DFT results

Formula, Symmetry, Case, experimental value, Theory, Remark, Result
Au5Cu3, I4mm, 4 GPa, -, AM05, -, average DOS within approximately ±0.2 eV of the Fermi level 0.260 states/eV per atom
CrZn3, I4/mmm, -, -, HSE06, -, average DOS within approximately ±0.2 eV of the Fermi level 0.342 states/eV per atom; spin polarisation near the Fermi level -9.71 %; maximum spin magnetic moment on a single atom 3.935 μ_B
PbGeSi, P-3m1, -, -, r2SCAN, doubtful, average DOS within approximately ±0.2 eV of the Fermi level 0.476 states/eV per atom
MoCrIr6, P4/mmm, -3% axial strain in the [100] direction, -, MS-PBEl, -, average DOS within approximately ±0.2 eV of the Fermi level 0.573 states/eV per atom; spin polarisation near the Fermi level 39.26 %; maximum spin magnetic moment on a single atom 2.272 μ_B
Fe4PtPd, F-43m, spins up-up-down-down, -, PBEsol, doubtful, average DOS within approximately ±0.2 eV of the Fermi level 1.213 states/eV per atom
Nb8Ru, I4/mmm, -, -, PBEsol, -, average DOS within approximately ±0.2 eV of the Fermi level 0.929 states/eV per atom
Pt5Au, P-62m, -, -, r2SCAN, -, average DOS within approximately ±0.2 eV of the Fermi level 1.643 states/eV per atom
cubic perovskite BaNbO3, Pm-3m, -2% biaxial strain in the (110) plane, -, LDA, -, average DOS within approximately ±0.2 eV of the Fermi level 0.239 states/eV per atom
Mg3Y4Ga, P4/mmm, +3% biaxial strain in the (001) plane, -, PBEsol, -, average DOS within approximately ±0.2 eV of the Fermi level 1.063 states/eV per atom; strain energy 6.543 meV/atom; mean biaxial stress (tension positive) 1.454 GPa
In2CuSn, Fm-3m, at 4 GPa, -, r2SCAN, -, average DOS within approximately ±0.2 eV of the Fermi level 0.502 states/eV per atom
Sr2ZrRuO6, I4/m, -, -, r2SCAN, -, average DOS within approximately ±0.2 eV of the Fermi level 0.277 states/eV per atom; spin polarisation near the Fermi level -100 %; maximum spin magnetic moment on a single atom 1.268 μ_B
LaZrAgN, Cmcm, -2% equibiaxial strain in (100), -, PBEsol, -, average DOS within approximately ±0.2 eV of the Fermi level 0.679 states/eV per atom; strain energy 10.67 meV/atom; mean biaxial stress (tension positive) -4.382 GPa
CdMgSTe, I-4m2, -, -, PBEsol, -, average DOS within approximately ±0.2 eV of the Fermi level 0.114 states/eV per atom
Co2Pt, P-3m1, +1% equibiaxial strain in (0001), -, PBEsol+SOC, -, average DOS within approximately ±0.2 eV of the Fermi level 0.917 states/eV per atom; maximum spin magnetic moment on a single atom 1.760 μ_B; highest atom-resolved orbital moment m_L in absolute value 0.091 μ_B
CoPdS2, P-6m2, -, -, PBEsol, -, average DOS within approximately ±0.2 eV of the Fermi level 0.682 states/eV per atom; mean Fermi velocity ⟨v_F⟩ 3.355 10⁵ m/s; arithmetic mean of the Voigt and Reuss shear moduli 44.63 GPa; Hill-averaged Young's modulus 120.1 GPa; elastic stiffness constant C11 154.8 GPa; elastic stiffness constant C12 84.94 GPa
Lu3RhO, R-3c, -, -, r2SCAN, -, average DOS within approximately ±0.2 eV of the Fermi level 0.844 states/eV per atom
Mn3Ga, Fm-3m, -, "Mn3Ga (D0_22, I4/mmm): ordered moment = 3.29 μB (for Mn, 2b site, total magnitude, tilted 21 deg from c-axis, neutron diffraction)", LAK, not the ground state, average DOS within approximately ±0.2 eV of the Fermi level 0.865 states/eV per atom; mean Fermi velocity ⟨v_F⟩ 3.754 10⁵ m/s; spin polarisation near the Fermi level -60.23 %; maximum spin magnetic moment on a single atom 3.880 μ_B
Sc2AlInTe6, Cm, -, -, LDA, -, average DOS within approximately ±0.2 eV of the Fermi level 0.151 states/eV per atom
In2ScPd3, P4/mmm, -, -, vdW-DF-C09, -, average DOS within approximately ±0.2 eV of the Fermi level 0.461 states/eV per atom
FeIrMnGa, F-43m, -, -, r²SCAN+rVV10, -, average DOS within approximately ±0.2 eV of the Fermi level 0.776 states/eV per atom; mean Fermi velocity ⟨v_F⟩ 3.546 10⁵ m/s; spin polarisation near the Fermi level -52.69 %; maximum spin magnetic moment on a single atom 3.638 μ_B
Mn2CoSn, F-43m, at 20 GPa, -, LDA, -, average DOS within approximately ±0.2 eV of the Fermi level 0.978 states/eV per atom; mean Fermi velocity ⟨v_F⟩ 1.154 10⁵ m/s; spin polarisation near the Fermi level 88.02 %; maximum spin magnetic moment on a single atom 2.427 μ_B
Na2AlF6, P-3m1, 15 GPa, -, BEEF-vdW, -, average DOS within approximately ±0.2 eV of the Fermi level 1.010 states/eV per atom
WCo5Pd2, Fmmm, -, -, r2SCAN, -, average DOS within approximately ±0.2 eV of the Fermi level 1.106 states/eV per atom; spin polarisation near the Fermi level -53.44 %; maximum spin magnetic moment on a single atom 1.677 μ_B
Ba4RhAu, C2/m, -, -, r2SCAN, -, average DOS within approximately ±0.2 eV of the Fermi level 0.548 states/eV per atom; arithmetic mean of the Voigt and Reuss shear moduli 5.15 GPa; Hill-averaged Young's modulus 13.62 GPa; Voigt-Reuss-Hill Poisson ratio ν_VRH 0.322; v_L (polycrystal) 1.972 km/s; polycrystalline transverse sound velocity 1.011 km/s
AlW7, P4/mmm, -, -, r2SCAN, -, average DOS within approximately ±0.2 eV of the Fermi level 0.539 states/eV per atom
Ti2Bi, I4/mmm, 6 GPa, -, r2SCAN, -, average DOS within approximately ±0.2 eV of the Fermi level 1.035 states/eV per atom
TaCo7, Fm-3m, -, -, r2SCAN, -, average DOS within approximately ±0.2 eV of the Fermi level 0.723 states/eV per atom; spin polarisation near the Fermi level -79.54 %; maximum spin magnetic moment on a single atom 2.064 μ_B
MoSe2, C2/m, in the MoTe2 lattice, -, HSE06, -, average DOS within approximately ±0.2 eV of the Fermi level 0.259 states/eV per atom
Ba2ZrTaO6, Fm-3m, -, -, PBEsol, -, average DOS within approximately ±0.2 eV of the Fermi level 0.195 states/eV per atom; arithmetic mean of the Voigt and Reuss shear moduli 93.01 GPa; Hill-averaged Young's modulus 237.6 GPa; elastic stiffness constant C11 351.4 GPa; elastic stiffness constant C12 90.59 GPa; elastic stiffness constant C44 73.99 GPa
Pt7Al, Fm-3m, +2% axial strain in the [111] direction, -, HSE06, "doubtful: the average over energy may be far from the value at the Fermi level itself, and can even change the other way", average DOS within approximately ±0.2 eV of the Fermi level 0.832 states/eV per atom
Ir5Pt3Ni2, Cm, Cm order with 50% unlike pairs, -, r2SCAN, -, average DOS within approximately ±0.2 eV of the Fermi level 1.181 states/eV per atom; total energy minus that of the Cm configuration in which 52% of pairs are unlike 14.64 meV/atom
Zr2B3, Cmcm, -, -, LDA, -, average DOS within approximately ±0.2 eV of the Fermi level 0.398 states/eV per atom